DFT results

[HSE06 hybrid DFT] one N atom replacing one O atom in a-InGaZnO4 at a reduced density of 4.75 g/cm³, on the oxygen site formerly bound to gallium at 1.88 Å, zinc at 2.01 Å and indium at 2.26 and 2.45 Å (remark: a learned potential made the glass; not checked against measurements, and a related check on crystals missed; a single hole may be bound too weakly; one site in one model): (+1/0) level's depth below the conduction band minimum = 0.42 eV, (0/−1) level's depth below the conduction band minimum = 1.13 eV, (+1/0) level relative to the valence band maximum = 2.15 eV, (0/−1) level relative to the valence band maximum = 1.44 eV